First-principles data

compound & case & method & remark & ground-state QTAIM charge of Cu [e] & Bader charge of Cu with the core hole (hole charge included) [e] & CLS_max − CLS_min for Cu 2p3/2 over like atoms (initial state) [eV] \\
\hline
pristine Cu(111) & surface Cu atom (bonded to 9 Cu, and to Cl and Mo of the adsorbate; 0.1 Å above the adsorbate-free surface's top heavy atom; one of 2 alike) beside the adsorbed product of the step MoCl3* → MoCl2* + Cl* (earlier: MoCl5 dissociates at its bond to Cl, then the fragment gives Cl to the face), adsorbed at a surface density of 1.14 × 10¹⁴ per cm² & r2SCAN on r2SCAN+rVV10 geometries & the product may have lower forms & 0.12 & 0.63 & 0.09 \\